formula & symmetry & method & calculated smallest direct band-gap energy E_g,dir [eV] & calculated band gap with SOC [eV] \\
\hline
SrAg2SnSe4 & I222 & r2SCAN+rVV10 & 0.49 & 0.16 \\
Ta2CdBa3O9 & No. 164 & r2SCAN meta-GGA & 4.25 & 3.96 \\